Simulation summary

compound  space group  system  theory  surface energy [J/m²]
scheelite-type calcium selenate (001)  -  terminated by 2 O over CaSe  r2SCAN  0.50
orthorhombic RuGa2 (001)  Fddd, No. 70  terminated by RuGa2 over RuGa2  r2SCAN  1.81
orthorhombic NbCoAs (001)  Pnma, No. 62  terminated by Co over As  r2SCAN  2.00
monoclinic ditin trioxide (10-1)  C2/m, No. 12  terminated by O over SnO  r2SCAN+rVV10  0.48
epsilon-diiron nitride (0001)  -  terminated by a half-occupied layer of N over 3 Fe  r2SCAN  1.55
monoclinic Bi2InS4Cl (10-1)  C2/m, No. 12  terminated by S over S and Bi  r2SCAN+rVV10  0.29
dreyerite (bismuth orthovanadate)  -  (100)-oriented surface, terminated by O over BiVO2  r2SCAN  0.37
monoclinic Ba4Si3Br2 (100)  P21/c, No. 14  terminated by Br over Br  r2SCAN+rVV10  0.30
monoclinic In4(P2S6)3 (100)  P21/c, No. 14  terminated by 9 S over 3 P  r2SCAN+rVV10  0.13
orthorhombic YZr2F11 (112)  Ibam, No. 72  terminated by a half-occupied layer of F over F  r2SCAN  0.67
GeSbTe3  R-3  (10-14) surface, ending in Te over Ge  r2SCAN+rVV10  0.39
monoclinic LaNb3O9 (10-1)  P21/m, No. 11  terminated by 2 O over La and O  r2SCAN  1.00
stannite CuZn2InS4 (101)  I-42m, No. 121  terminated by a half-occupied layer of Cu over S  r2SCAN  0.60
orthorhombic La3Ni (100)  Pnma, No. 62  terminated by 2 La over Ni  r2SCAN  0.90
monoclinic C12H10O2PbS2 (001)  P21/c, No. 14  terminated by H over H (out of HO), a half-occupied layer of H2C4, O (out of HO), C and C  r2SCAN+rVV10  0.25
tetragonal Ti2Si (100)  I4/mcm, No. 140  terminated by a half-occupied layer of Si over Ti  r2SCAN  2.83
monoclinic LiSr2ReN4 (001)  P21/m, No. 11  terminated by Sr over N  r2SCAN  0.85
VAu2  Immm  (110) surface, ending in VAu2 over VAu2  r2SCAN  1.19
hexagonal Zr3Al3C5 (10-10)  P63/mmc, No. 194  terminated by 2 C (out of Zr2Al2C3) over Zr2Al2C (out of Zr2Al2C3) and Zr2Al2C4  r2SCAN  2.94
LiSm2OsO6  P21/c  (011) surface, ending in half a plane of Li over O  r2SCAN  1.17
orthorhombic monopotassium cyanamide (001)  P212121, No. 19  terminated by H over CNH  r2SCAN+rVV10  0.27
trigonal BaMn2F6 (10-10)  P-31m, No. 162  terminated by 2 F over Mn  r2SCAN+U  0.63
Ag2Mg2SeO6  C2/m  (010) surface, ending in AgMg over 2 O  r2SCAN  0.97
orthorhombic CeNiGe2 (001)  Cmcm, No. 63  terminated by CeNiGe2 over CeNiGe2  r2SCAN  1.15